Simulation summary

As measured, BP (F-43m) has a Poisson's ratio of 0.19. Within r2SCAN+rVV10, BP (space group P63/mmc) is found to have an elastic constant C44 of 7.36 GPa and a Poisson's ratio (Hill average) of 0.223. WRu<sub>2</sub>Al (space group #123) was studied in SevenNet-l3i5 (machine-learned potential) (remark: doubtful: it relaxed to a cell whose proportions differ from the given one's by over 8%), where its elastic constant C44 equals 73.71 GPa and its Poisson's ratio (Hill average) equals 0.388.